Relaxed structures from a DFT study of atomic H adsorbed on Si-terminated IrSi(011) (axes b < a < c) precovered with 2.5 CH2CHCH2 per nm²

They can include metastable forms and reference structures, such as a clean host or a free molecule. Learned potentials proposed many of the starting structures, and made any amorphous part.

A slab (C12H21Ir48Si48), relaxed in rev-vdW-DF2 with the first 48 atoms held:
129
Lattice="13.176 0 0 -5.5698 11.9409 0 0 0 22.5" pbc="T T F"
Si 6.923 2.416 6
Si -0.296 2.818 6
Si 2.237 5.401 6
Si 8.194 5.803 6
Si -2.449 8.386 6
Si 3.507 8.788 6
Si 6.04 11.371 6
Si -1.179 11.774 6
Ir 0.398 0.6 6.788
Ir 4.62 2.107 6.788
Ir 8.888 3.585 6.788
Ir -0.066 5.092 6.788
Ir 4.201 6.571 6.788
Ir 8.423 8.078 6.788
Ir -0.485 9.556 6.788
Ir 3.737 11.063 6.788
Ir 6.696 0.194 7.05
Ir 10.963 1.672 7.05
Ir 2.009 3.179 7.05
Ir 6.277 4.657 7.05
Ir -2.677 6.164 7.05
Ir 1.59 7.643 7.05
Ir 5.812 9.15 7.05
Ir -3.096 10.628 7.05
Si 2.703 0.961 7.837
Si 8.66 1.364 7.837
Si 11.193 3.947 7.837
Si 3.973 4.349 7.837
Si 6.506 6.932 7.837
Si -0.713 7.334 7.837
Si 1.82 9.917 7.837
Si 7.777 10.319 7.837
Si 12.434 0.724 8.916
Si 5.215 1.126 8.916
Si 7.747 3.709 8.916
Si 0.528 4.111 8.916
Si 3.061 6.694 8.916
Si 9.018 7.096 8.916
Si -1.625 9.68 8.916
Si 4.331 10.082 8.916
Ir 10.131 0.415 9.704
Ir 1.222 1.894 9.704
Ir 5.444 3.401 9.704
Ir 9.712 4.879 9.704
Ir 0.758 6.386 9.704
Ir 5.025 7.864 9.704
Ir -3.929 9.371 9.704
Ir 0.339 10.849 9.704
Ir 7.509 1.491 9.917
Ir -1.373 2.95 9.881
Ir 2.827 4.479 9.926
Ir 7.117 5.939 9.885
Ir -1.865 7.456 9.915
Ir 2.422 8.922 9.932
Ir 6.628 10.446 9.921
Ir -2.256 11.908 9.882
Si 3.495 2.261 10.695
Si 9.531 2.631 10.673
Si -1.194 5.245 10.688
Si 4.848 5.614 10.676
Si 7.3 8.234 10.697
Si 0.136 8.61 10.66
Si 2.608 11.228 10.691
Si -4.528 11.584 10.673
Si 0.095 1.998 11.9
Si 6.036 2.409 11.882
Si 8.577 4.984 11.901
Si 1.358 5.384 11.862
Si 3.913 7.974 11.893
Si -3.326 8.378 11.887
Si -0.788 10.964 11.896
Si 5.162 11.363 11.884
Ir 10.931 1.733 12.486
Ir 6.241 4.716 12.498
Ir -2.617 6.165 12.549
Ir -3.124 10.686 12.489
Ir 6.766 0.208 12.563
Ir 8.312 2.732 12.636
Ir 2.076 3.181 12.557
Ir 3.643 5.713 12.645
Ir 1.602 7.654 12.632
Ir -1.037 8.7 12.639
Ir 5.884 9.157 12.567
Ir 7.437 11.689 12.64
Ir 4.105 1.221 12.668
Ir -0.583 4.203 12.658
Ir 7.913 7.192 12.666
Ir 3.224 10.181 12.652
Si 9.066 0.523 13.543
Si 4.374 3.5 13.55
Si 10.305 3.86 13.545
Si -0.351 6.465 13.535
Si 8.182 9.479 13.548
Si 0.92 9.876 13.531
Si 1.818 0.878 13.554
Si 5.63 6.852 13.554
H 1.938 7.494 14.194
C 6.82 0.164 14.808
C 2.115 3.149 14.799
C -2.571 6.129 14.796
C 5.931 9.119 14.807
H 6.103 0.953 15.073
H 1.403 3.944 15.06
H 9.892 6.921 15.06
H 5.222 9.915 15.072
C 1.618 1.763 15.226
C 10.117 4.74 15.22
C 5.434 7.732 15.229
C 0.765 10.713 15.227
C 8.246 0.52 15.262
C 3.541 3.499 15.262
C -1.143 6.484 15.257
C 7.359 9.466 15.265
H 0.543 1.781 15.472
H 9.044 4.752 15.476
H 4.36 7.752 15.48
H -0.301 10.726 15.509
H 8.292 1.528 15.706
H 3.589 4.501 15.719
H -1.099 7.494 15.698
H 7.409 10.464 15.729
H 3.953 2.766 15.974
H -0.732 5.761 15.98
H 7.775 8.726 15.968
H 1.346 10.265 16.049
H 3.094 11.737 15.979
H 2.172 1.331 16.075
H 10.68 4.307 16.063
H 5.987 7.297 16.076

A slab (C12H21Ir48Si48), relaxed in rev-vdW-DF2 with the first 48 atoms held:
129
Lattice="13.176 0 0 -5.5698 11.9409 0 0 0 22.5" pbc="T T F"
Si 6.923 2.416 6
Si -0.296 2.818 6
Si 2.237 5.401 6
Si 8.194 5.803 6
Si -2.449 8.386 6
Si 3.507 8.788 6
Si 6.04 11.371 6
Si -1.179 11.774 6
Ir 0.398 0.6 6.788
Ir 4.62 2.107 6.788
Ir 8.888 3.585 6.788
Ir -0.066 5.092 6.788
Ir 4.201 6.571 6.788
Ir 8.423 8.078 6.788
Ir -0.485 9.556 6.788
Ir 3.737 11.063 6.788
Ir 6.696 0.194 7.05
Ir 10.963 1.672 7.05
Ir 2.009 3.179 7.05
Ir 6.277 4.657 7.05
Ir -2.677 6.164 7.05
Ir 1.59 7.643 7.05
Ir 5.812 9.15 7.05
Ir -3.096 10.628 7.05
Si 2.703 0.961 7.837
Si 8.66 1.364 7.837
Si 11.193 3.947 7.837
Si 3.973 4.349 7.837
Si 6.506 6.932 7.837
Si -0.713 7.334 7.837
Si 1.82 9.917 7.837
Si 7.777 10.319 7.837
Si 12.434 0.724 8.916
Si 5.215 1.126 8.916
Si 7.747 3.709 8.916
Si 0.528 4.111 8.916
Si 3.061 6.694 8.916
Si 9.018 7.096 8.916
Si -1.625 9.68 8.916
Si 4.331 10.082 8.916
Ir 10.131 0.415 9.704
Ir 1.222 1.894 9.704
Ir 5.444 3.401 9.704
Ir 9.712 4.879 9.704
Ir 0.758 6.386 9.704
Ir 5.025 7.864 9.704
Ir -3.929 9.371 9.704
Ir 0.339 10.849 9.704
Ir 7.509 1.495 9.926
Ir -1.378 2.954 9.885
Ir 2.815 4.476 9.881
Ir 7.109 5.939 9.918
Ir -1.866 7.464 9.921
Ir 2.426 8.928 9.887
Ir 6.624 10.442 9.93
Ir -2.259 11.913 9.92
Si 3.49 2.28 10.669
Si 9.525 2.633 10.676
Si -1.198 5.253 10.699
Si 4.821 5.612 10.692
Si 7.308 8.237 10.658
Si 0.147 8.604 10.666
Si 2.604 11.225 10.7
Si -4.538 11.587 10.694
Si 0.061 2.01 11.896
Si 6.03 2.429 11.886
Si 8.589 5.013 11.889
Si 1.341 5.38 11.892
Si 3.855 7.975 11.871
Si -3.337 8.412 11.88
Si -0.778 10.975 11.886
Si 5.142 11.368 11.886
Ir 10.914 1.739 12.498
Ir 2.082 3.16 12.477
Ir 1.534 7.7 12.475
Ir 6.759 0.212 12.579
Ir 4.099 1.234 12.639
Ir 8.316 2.753 12.641
Ir 6.267 4.718 12.559
Ir -2.617 6.192 12.572
Ir 7.892 7.224 12.639
Ir -1.055 8.719 12.639
Ir 5.823 9.149 12.619
Ir -3.098 10.704 12.574
Ir -0.588 4.21 12.672
Ir 3.613 5.724 12.661
Ir 3.207 10.189 12.675
Ir 7.42 11.701 12.651
Si 1.764 0.974 13.546
Si 4.271 3.51 13.543
Si 5.562 6.894 13.535
Si 8.122 9.49 13.523
Si 9.052 0.533 13.553
Si 10.302 3.876 13.551
Si -0.313 6.491 13.551
Si 0.926 9.835 13.551
H 5.561 9.392 14.184
C 6.806 0.144 14.819
C 6.188 4.739 14.806
C -2.566 6.13 14.813
C -3.191 10.726 14.818
H 6.051 0.889 15.096
H 7.185 4.376 15.082
H 9.858 6.88 15.087
H -2.196 10.358 15.098
C 5.086 3.765 15.237
C 10.191 4.72 15.248
C -4.298 9.752 15.24
C 2.155 0.239 15.259
C 8.216 0.566 15.265
C 5.964 6.196 15.252
C -1.155 6.544 15.259
C 0.823 10.672 15.252
H 3.081 0.697 15.647
H 5.506 2.817 15.61
H 9.155 4.702 15.623
H 6.893 6.653 15.634
H -1.134 7.577 15.646
H -3.884 8.811 15.636
H -0.209 10.65 15.638
H 8.23 1.595 15.663
H 1.363 0.347 16.017
H 4.415 4.173 16.01
H 10.846 4.283 16.018
H -0.725 5.873 16.019
H 5.177 6.299 16.016
H 1.486 10.234 16.016
H 8.186 10.168 15.99
H 3.083 11.832 16.018

A slab (C12H21Ir48Si48), relaxed in rev-vdW-DF2 with the first 48 atoms held:
129
Lattice="13.176 0 0 -5.5698 11.9409 0 0 0 22.5" pbc="T T F"
Si 6.923 2.416 6
Si -0.296 2.818 6
Si 2.237 5.401 6
Si 8.194 5.803 6
Si -2.449 8.386 6
Si 3.507 8.788 6
Si 6.04 11.371 6
Si -1.179 11.774 6
Ir 0.398 0.6 6.788
Ir 4.62 2.107 6.788
Ir 8.888 3.585 6.788
Ir -0.066 5.092 6.788
Ir 4.201 6.571 6.788
Ir 8.423 8.078 6.788
Ir -0.485 9.556 6.788
Ir 3.737 11.063 6.788
Ir 6.696 0.194 7.05
Ir 10.963 1.672 7.05
Ir 2.009 3.179 7.05
Ir 6.277 4.657 7.05
Ir -2.677 6.164 7.05
Ir 1.59 7.643 7.05
Ir 5.812 9.15 7.05
Ir -3.096 10.628 7.05
Si 2.703 0.961 7.837
Si 8.66 1.364 7.837
Si 11.193 3.947 7.837
Si 3.973 4.349 7.837
Si 6.506 6.932 7.837
Si -0.713 7.334 7.837
Si 1.82 9.917 7.837
Si 7.777 10.319 7.837
Si 12.434 0.724 8.916
Si 5.215 1.126 8.916
Si 7.747 3.709 8.916
Si 0.528 4.111 8.916
Si 3.061 6.694 8.916
Si 9.018 7.096 8.916
Si -1.625 9.68 8.916
Si 4.331 10.082 8.916
Ir 10.131 0.415 9.704
Ir 1.222 1.894 9.704
Ir 5.444 3.401 9.704
Ir 9.712 4.879 9.704
Ir 0.758 6.386 9.704
Ir 5.025 7.864 9.704
Ir -3.929 9.371 9.704
Ir 0.339 10.849 9.704
Ir 7.508 1.49 9.921
Ir 11.797 2.946 9.882
Ir 2.835 4.501 9.939
Ir 7.122 5.944 9.87
Ir -1.866 7.459 9.917
Ir 2.423 8.922 9.889
Ir -2.25 11.917 9.87
Ir 6.64 10.463 9.961
Si 3.516 2.248 10.689
Si 9.524 2.636 10.675
Si -1.207 5.245 10.693
Si 4.852 5.617 10.676
Si 7.328 8.213 10.684
Si 0.144 8.607 10.667
Si 2.595 11.219 10.695
Si -4.518 11.588 10.673
Si 0.027 1.943 11.911
Si 6.024 2.403 11.895
Si 8.576 4.994 11.903
Si 1.288 5.339 11.88
Si 3.806 7.906 11.887
Si -3.345 8.376 11.885
Si -0.794 10.959 11.898
Si 5.086 11.327 11.865
Ir 2.057 3.098 12.423
Ir 6.225 4.736 12.436
Ir -3.143 10.713 12.434
Ir 10.875 1.707 12.491
Ir 1.49 7.67 12.475
Ir 5.79 9.082 12.498
Ir 6.748 0.192 12.573
Ir 8.285 2.738 12.628
Ir -2.624 6.169 12.568
Ir -1.088 8.704 12.627
Ir 4.11 1.225 12.715
Ir -0.612 4.16 12.654
Ir 3.518 5.622 12.663
Ir 7.905 7.21 12.712
Ir 3.178 10.143 12.658
Ir 7.328 11.598 12.655
Si 9.022 0.506 13.549
Si 1.826 0.879 13.51
Si 5.626 6.825 13.513
Si 8.179 9.471 13.542
Si 4.335 3.492 13.552
Si 10.283 3.85 13.552
Si -0.346 6.459 13.551
Si 0.901 9.816 13.552
H 5.553 9.365 14.055
C 6.784 0.139 14.814
C -2.59 6.117 14.812
C 3.778 5.672 14.897
C 7.602 11.652 14.892
H 6.076 0.935 15.08
H 2.75 5.979 15.135
H 9.878 6.913 15.075
H 6.565 11.921 15.133
C 1.008 0.783 15.229
C 10.085 4.73 15.226
C 4.825 6.713 15.235
C 0.712 10.693 15.23
C 8.213 0.482 15.271
C 4.094 4.236 15.3
C -1.162 6.458 15.269
C 7.966 10.224 15.291
H 0.529 1.756 15.423
H 9.011 4.75 15.475
H 4.367 7.69 15.459
H -0.36 10.715 15.486
H 8.265 1.481 15.736
H -1.105 7.462 15.72
H 3.232 3.748 15.782
H 7.142 9.723 15.822
H 4.981 4.151 15.947
H -4.292 10.167 15.896
H -0.748 5.723 15.979
H 3.062 11.682 15.97
H 1.684 0.529 16.061
H 10.639 4.29 16.071
H 5.501 6.425 16.055
H 1.27 10.252 16.071

A slab (C12H21Ir48Si48), relaxed in rev-vdW-DF2 with the first 48 atoms held:
129
Lattice="13.176 0 0 -5.5698 11.9409 0 0 0 22.5" pbc="T T F"
Si 6.923 2.416 6
Si -0.296 2.818 6
Si 2.237 5.401 6
Si 8.194 5.803 6
Si -2.449 8.386 6
Si 3.507 8.788 6
Si 6.04 11.371 6
Si -1.179 11.774 6
Ir 0.398 0.6 6.788
Ir 4.62 2.107 6.788
Ir 8.888 3.585 6.788
Ir -0.066 5.092 6.788
Ir 4.201 6.571 6.788
Ir 8.423 8.078 6.788
Ir -0.485 9.556 6.788
Ir 3.737 11.063 6.788
Ir 6.696 0.194 7.05
Ir 10.963 1.672 7.05
Ir 2.009 3.179 7.05
Ir 6.277 4.657 7.05
Ir -2.677 6.164 7.05
Ir 1.59 7.643 7.05
Ir 5.812 9.15 7.05
Ir -3.096 10.628 7.05
Si 2.703 0.961 7.837
Si 8.66 1.364 7.837
Si 11.193 3.947 7.837
Si 3.973 4.349 7.837
Si 6.506 6.932 7.837
Si -0.713 7.334 7.837
Si 1.82 9.917 7.837
Si 7.777 10.319 7.837
Si 12.434 0.724 8.916
Si 5.215 1.126 8.916
Si 7.747 3.709 8.916
Si 0.528 4.111 8.916
Si 3.061 6.694 8.916
Si 9.018 7.096 8.916
Si -1.625 9.68 8.916
Si 4.331 10.082 8.916
Ir 10.131 0.415 9.704
Ir 1.222 1.894 9.704
Ir 5.444 3.401 9.704
Ir 9.712 4.879 9.704
Ir 0.758 6.386 9.704
Ir 5.025 7.864 9.704
Ir -3.929 9.371 9.704
Ir 0.339 10.849 9.704
Ir 7.508 1.488 9.92
Ir 11.797 2.95 9.885
Ir 2.834 4.505 9.937
Ir 7.121 5.939 9.865
Ir -1.865 7.466 9.921
Ir 2.425 8.925 9.888
Ir 6.628 10.44 9.922
Ir -2.26 11.915 9.923
Si 3.5 2.27 10.674
Si 9.523 2.632 10.673
Si -1.208 5.251 10.695
Si 4.85 5.622 10.675
Si 7.318 8.219 10.67
Si 0.147 8.607 10.671
Si 2.604 11.219 10.7
Si -4.539 11.582 10.691
Si 0.035 1.994 11.891
Si 6.036 2.403 11.888
Si 8.579 4.997 11.896
Si 1.295 5.353 11.879
Si 3.834 7.923 11.894
Si -3.351 8.405 11.884
Si -0.786 10.97 11.891
Si 5.129 11.352 11.881
Ir 2.061 3.119 12.441
Ir 6.228 4.732 12.426
Ir 10.897 1.724 12.495
Ir 1.506 7.682 12.478
Ir 6.758 0.197 12.579
Ir 8.297 2.743 12.631
Ir -2.628 6.186 12.565
Ir -1.073 8.714 12.639
Ir 5.811 9.121 12.554
Ir -3.109 10.705 12.575
Ir 7.403 11.685 12.643
Ir 4.104 1.239 12.668
Ir -0.612 4.19 12.667
Ir 3.531 5.633 12.671
Ir 7.895 7.203 12.676
Ir 3.2 10.161 12.665
Si 1.747 0.961 13.546
Si 4.338 3.493 13.546
Si 5.629 6.826 13.51
Si 8.107 9.481 13.516
Si 9.044 0.517 13.551
Si 10.281 3.865 13.552
Si -0.341 6.479 13.552
Si 0.919 9.825 13.553
H 5.566 9.393 14.114
C 6.805 0.143 14.82
C -2.593 6.126 14.808
C -3.223 10.723 14.825
C 3.813 5.656 14.911
H 6.071 0.913 15.092
H 2.784 5.961 15.147
H 9.862 6.909 15.071
H -2.233 10.345 15.108
C 10.099 4.736 15.23
C 4.86 6.697 15.245
C -4.343 9.761 15.24
C 0.789 10.68 15.247
C 2.132 0.237 15.267
C 8.225 0.531 15.268
C 4.132 4.22 15.305
C -1.17 6.487 15.267
H 9.029 4.747 15.498
H 4.405 7.669 15.489
H 3.062 0.691 15.65
H -0.257 10.678 15.595
H 8.256 1.55 15.689
H -1.125 7.498 15.707
H -3.942 8.821 15.655
H 3.276 3.732 15.797
H 5.03 4.131 15.935
H 1.341 0.35 16.024
H -0.753 5.767 15.988
H 5.554 6.4 16.047
H 1.417 10.241 16.039
H 8.132 10.192 15.973
H 3.086 11.77 15.999
H 10.672 4.298 16.062
